Computed values

Task: estimate the DFT (PBEsol) result for the band of the O-H stretch of hydrogen-bonded OH bonded to Sn (one mode per cell) at the reacting site after the step O-SnMe3* + H2O → O-SnMe2(OH)* + CH4 (earlier: SnMe4 binds at O-H and loses Me as CH4) on amorphous InGaZnO₄ slab bearing 6.9 OH per square nanometer of surface (in-plane cell area of 1.2 nm²) (remark: such values missed their lab check in r2SCAN+rVV10; one small patch, and a learned potential made the glass; another conformer than in r2SCAN+rVV10; the product may have lower forms).
Answer: vibrational frequency in the harmonic approximation 3070 cm^-1